Simulation summary

Task: estimate the G₀W₀@HSE06 with spin-orbit coupling result for trigonal SrSn8 (space group P-3m1) (start: HSE06).
Answer: margin of the class by G0W0 0.20 eV, inversion energy by G0W0 (negative if inverted) -0.20 eV and lasting inversion energy by G0W0 -0.20 eV

Task: estimate the G₀W₀@HSE06 with spin-orbit coupling result for orthorhombic CaHgGe (space group Pnma) (start: HSE06).
Answer: margin of the class by G0W0 0.16 eV, inversion energy by G0W0 (negative if inverted) -0.16 eV and lasting inversion energy by G0W0 -0.16 eV